ordered AlSb0.6As0.4 (No. 5)
functional: r2SCAN
remark: doubtful
CBM effective mass: 0.34 m_0

BaAuCdGe2 (barium gold cadmium germanide) (No. 119)
functional: PBEsol
ΔEf: -0.47 eV/atom

platinum sesquisulfide (Pt2S3) (No. 166), pressurized to 4.5 GPa
functional: r2SCAN+D3(BJ)
mean atomic volume: 16.6 A^3/atom

AsSc4Se3Te (No. 1), P1 site ordering
functional: r2SCAN
mean atomic volume: 23.6 A^3/atom